formula, symmetry, case, theory, remark, result
4H-SiC, P6₃mc, "Ga-on-Si substitution complexed with a Be-on-Si substitution, 4H polytype, charge -1, on the Si site with 4 C at 1.89 to 1.90 Å, atom: Be with 4 C at 1.82 to 2.20 Å, part of the defect", r²SCAN ΔSCF, "such values missed their lab check, which had only other elements; the ground state's spin is unsure; functionals differ on Be's initial-state shifts", "initial-state component of the Be 1s XPS chemical shift, referenced to beryllium substituting for silicon in the -2 charge state 0.76 eV; core-hole screening contribution to the Be 1s binding-energy shift with respect to substitutional Be_Si with charge -2 0.02 eV"
bromellite (BeO), -, "interstitial H complexed with interstitial H, charge 0, atom: Be with 1 H at 1.61 Å and 4 O at 1.62 to 1.72 Å, 1.6 Å from the defect", r²SCAN ΔSCF, "such values missed their lab check, which had only other elements; functionals differ on Be's initial-state shifts", initial-state Be 1s binding-energy shift with respect to the pristine crystal 0.62 eV; ΔEB(Be 1s) due to final-state effects (vs. the pristine host) -0.15 eV
diamond (C), -, "Be substitutional complexed with an As substitutional, charge -1, atom: Be with 3 C at 1.61 Å and 1 As at 1.81 Å, part of the defect", r²SCAN ΔSCF, "such values missed their lab check, which had only other elements; one k-point can split like atoms by about 0.3 eV; functionals differ on Be's initial-state shifts", "initial-state component of the Be 1s XPS chemical shift, referenced to beryllium substituting for carbon in the -2 charge state 1.87 eV; core-hole screening contribution to the Be 1s binding-energy shift with respect to substitutional Be_C with charge -2 -0.25 eV"
cubic GaAs, -, "Si-on-Ga substitution complexed with a Be-on-Ga substitution, charge 0, atom: Be with 4 As at 2.28 to 2.34 Å, part of the defect", r²SCAN ΔSCF, "such values missed their lab check, which had only other elements; one k-point can split like atoms by about 0.3 eV; functionals differ on Be's initial-state shifts", "initial-state component of the Be 1s XPS chemical shift, referenced to beryllium substituting for gallium in the -1 charge state 0.29 eV; core-hole screening contribution to the Be 1s binding-energy shift with respect to substitutional Be_Ga with charge -1 0.01 eV"